DFT results

PET-OMat-S (machine-learned potential) predicts that a sheet of HfSnS2Te2 (space group P2/m) (1 layer) (remark: doubtful: it includes the strain energy of another functional's geometry) has a formation energy of -0.63 eV/atom.
HISS predicts that Ni substituting for Pt in ZrPtSi (space group P63mc) (1 in 12) has a density of states within about 0.4 eV of the Fermi level of 0.182 states/eV per atom.
r2SCAN+SOC predicts that the Mg-Hf-Pt compound Mg2HfPt3 (space group No. 164) has a density of states within about 0.4 eV of the Fermi level of 0.437 states/eV per atom.
PBEsol+D3(BJ) predicts that the (100) surface of BiBO3 (space group P21/c) (12.4 Å film) (remark: doubtful: it includes the strain energy of another functional's geometry) has a surface energy of 0.57 J/m2.
SevenNet-0 (machine-learned potential) gives the (100) facet of vanadium silver oxide (V2AgO6) (space group No. 2) (t_film = 10.4 Å) a surface energy of 0.30 J/m2.
r2SCAN predicts that a Ga-on-In substitution in W-Pt-In compound WPt6In (space group No. 123) (1/4 substitution) has a substitution energy of 0.10 eV.
PBEsol predicts that zirconium niobium ruthenium carbide (ZrNbRuC) (space group No. 187) has a formation energy of -0.44 eV/atom.
HSE06 gives the (10-10) facet of potassium cobalt chloride (KCoCl3) (space group No. 194) (t_film = 11.8 Å) a calculated band gap of 4.09 eV.